[DFT (PBEsol)] YCl, ultrathin sheet: WF = 4.7 eV